Computed values

Compound & Space group & Case & Theory & Remark & Result \\
\hline
alpha-quartz GeO2 & P3121, #152 & V_O, net spin 0 μB at charge +2 and 1 μB at charge +1 & r2SCAN & one charge is never the lowest (negative U); one vibration describes it poorly; such values missed their lab check & electron–phonon coupling strength (Huang–Rhys factor) in charge state +2, from the geometry of charge state +1 81; effective harmonic phonon energy of the q = +2 potential energy curve in the +2/+1 configuration coordinate diagram 23 meV; effective harmonic phonon energy of the q = +1 potential energy curve in the +2/+1 configuration coordinate diagram 23 meV \\
4H-SiC & - & P_C-Cl_C, in its lowest form at each charge & HSE06 & the pair may not be bound; its two charges lie on unlike sites or axes; not checked against measurements & (+1/0) donor level above the valence band 2.45 eV; dε(+1/0)/dP, referenced to the VBM 6 meV/GPa; d[E_C − ε(+1/0)]/dP -4 meV/GPa \\
Co & P63/mmc, #194 & unsupported (0001) film with a thickness of 1.19 nm, made, 6 atomic layers, with 9.6 H atoms/nm² adsorbed in an ordered layer on the top face, 300 K, current along [11-20] & RPBE on rescaled PBEsol geometries & not checked against measurements & ballistic conductance per unit width at E − E_F = -0.2 eV 13.6 G₀/nm; ballistic conductance per unit width at E − E_F = -0.1 eV 13.6 G₀/nm; ballistic conductance per unit width at E − E_F = +0.1 eV 14.6 G₀/nm; ballistic conductance per unit width at E − E_F = +0.2 eV 16.0 G₀/nm \\
the gas-phase ligand exchange AlH(CH3)2 + Al(N(CH3)2)3 → AlH(N(CH3)2)(CH3) + Al(N(CH3)2)2(CH3) & - & - & ωB97X-D3(BJ) & - & newly formed Al–N bond distance in product 1 1.78 Å; MBO of the newly formed Al–N bond in product 1 1.17; charge on Al in the first product from Hirshfeld population analysis 0.53 e; Al-C distance (new bond, second product) 1.95 Å; Al-C Mayer BO (bond formed, product 2) 1.10; Hirshfeld charge on Al in the second product 0.57 e \\
[MoO2(C4H4O5)(OH)(H2O)]⁻ anion in water & - & distorted octahedral, singlet, ligand bound by 1 alcohol O and 1 carboxyl O, protonated at carboxyl O; ligand, in any protonation state: L-malate & B3LYP-D4/C-PCM with no outer waters & - & highest harmonic vibrational frequency 3806 1/cm \\
isolated Bi adatom on the bare MgO(100) surface & - & unreacted with the surface & PBEsol & the same calculation in r2SCAN+rVV10 missed its lab check & adsorption energy relative to the isolated gas-phase atom (positive = exothermic) 0.54 eV \\
amorphous HfSiO4 network & - & reaction Hf-O + CH3OH → Hf-OCH3 + H-O of one molecule with one Hf-O bond, at one 2.11 Å bond picked as typical, with the attacked Hf bonded to 6 O, and the leaving O to 1 Si and 2 Hf at angles of 92° and 135° to the bond & PBE0-D3(BJ) on r2SCAN+rVV10 geometries & barely checked against measurements; a learned potential made the glass; other bonds change too; probably about 0.2 eV too low, to judge by coupled cluster on molecules; the search is unsure in glasses with a metal; the attacked bond doesn't fully break & energy of the activated complex relative to the free gas and the bare glass 1.56 eV; ΔE‡ relative to the molecule's lowest minimum beside the bond 1.19 eV \\
In-Ga-O in the amorphous phase (In:Ga at. ratio 2:1) & - & O atom (bonded to 2 In and 1 Ga; 3.87 Å from the defect) (the lower in coupling of 2 such) at interstitial H (charge +1; as a hydroxyl; nearest metals In at 2.5 Å, In at 2.6 Å, In at 2.7 Å, In at 2.7 Å and Ga at 3.2 Å) & LAK on r2SCAN geometries & such values missed their lab check; a learned potential made the glass; the sign means little, as η is near 1 & electric quadrupole coupling constant C_Q of the O-17 nucleus -4.08 MHz \\
Ge–Cl bond-breaking reaction of Ge(OH)3-Cl with HCl in water & - & 3 further explicit waters, etchant at 1 mol/L, its parts already together, associative path & r2SCAN-D4/SMD//B3LYP-D4 & this method missed its lab check & effective activation Gibbs energy at 25 °C (maximum rise above the lowest preceding minimum, reactants included) 20.2 kJ/mol; log10 of the Eyring rate constant per bond (s⁻¹) at 25 °C and 1 M preassociated etchant 9.3 \\
HfZrO4 & Pc & Sb on Hf's site, net spin 1 μB at charge -2 and 0 μB at charge -3, in a metastable form at charge -3 & HSE06 & one charge is never the lowest (negative U); the same atoms are lower as another defect; such energies were too low in their lab check & vertical optical ionization energy, electron to the conduction band, initial charge state -3 1.86 eV \\
one Ir atom adsorbed on the Al(111) slab with an applied equibiaxial tensile strain of 1.5% & - & - & r2SCAN+rVV10 & this method missed its lab check on metal adatoms; one such structure, met by chance & adsorption energy referenced to the free atom, for the incorporated or reconstructed state -8.720 eV \\
amorphous Al3O3N & - & reaction Al-O + NH3 → Al-NH2 + H-O of one molecule with one Al-O bond, at one 1.77 Å bond picked as typical, with the attacked Al bonded to 3 O and 1 N, and the leaving O to 3 Al at angles of 112° and 114° to the bond & r2SCAN+rVV10 & not checked against measurements; a learned potential made the glass; other bonds change too; the search is unsure in glasses with a metal & reactant complex energy with respect to the isolated molecule and the empty glass 0.73 eV \\
HfO2/SiO2 on strained Si0.75Ge0.25(001) lattice-matched in plane to Si & - & added F atom (bonded to 1 Si at 1.60 Å; 0.4 Å into the amorphous SiO2 from the Si0.75Ge0.25/SiO2 interface at the channel's upper face) at a Si dangling bond (backed by one Ge, one O and one Si) with added F (charge 0; 0.2 Å into the Si0.75Ge0.25 from the Si0.75Ge0.25/SiO2 interface at the channel's upper face) in a stack & HSE06 ΔSCF & atoms' shifts narrowly missed their lab check; one small model of the interface; the alloy is an ordered stand-in & F 1s core-level energy below the Si0.75Ge0.25 valence band maximum, with one-point calibration to experiment 685.36 eV \\
α-AlF3(01-12), six-coordinated site & - & reaction AlI* + 2 F* → Al vacancy + AlF2I(g) at a top Al atom (originally bonded to 6 F), 1.92 nm² cell & RPBE//r2SCAN+rVV10 & not checked against measurements & E_des of the etch product 2.94 eV \\
single interstitial Cs atom in a-La2O3 & - & charge +1, Fermi level at mid-gap, mean over cells' lowest sites & DD-PBE0 on r2SCAN geometries & not checked against measurements; a learned potential made the glass; the glass settled further in some cells; this method may prefer other sites & dissolution energy with respect to a free Cs atom -1.15 eV \\
amorphous phase of In-Ga-Zn-O with 5:1:6 cation stoichiometry & - & Ga atom (neighbours O at 1.85, 1.87 and 1.90 Å; nearest metal Zn at 2.78 Å; 1.83 Å from the defect) with the most spin in its sphere at an O vacancy holding one H (charge 0; as H on metal; the missing O was bonded to 1 In, 1 Ga and 1 Zn; nearest metals Zn at 1.7 Å, Ga at 1.8 Å, In at 2.3 Å, Zn at 3.4 Å and Zn at 3.5 Å) & HSE06 on r2SCAN geometries & a learned potential made the glass; it may ionize in a larger cell; this form is never the stable one in HSE06 & local s spin magnetization inside the PAW sphere 0.097 electrons; p-projected spin density integrated over the atomic PAW sphere 0.109 electrons; d-orbital spin population in the atom's PAW sphere 0.010 electrons \\